DFT results

formula, case, theory, remark, nuclear quadrupole coupling constant C_Q of ¹⁷O [MHz]
a-InGaZnO4 at a low density of 5.53 g/cm³, "O atom (bonded to 3 Ga; 3.02 Å from the defect) at interstitial H (charge -1; as a hydroxyl; nearest metals In at 2.5 Å, In at 2.7 Å, Ga at 2.9 Å, In at 3.0 Å and Ga at 3.0 Å)", LAK on r2SCAN geometries, "such values missed their lab check; a learned potential made the glass; it may ionize in a larger cell; metals trap two of the electrons, and in HSE06 such forms are almost never as stable as charge +1", 4.63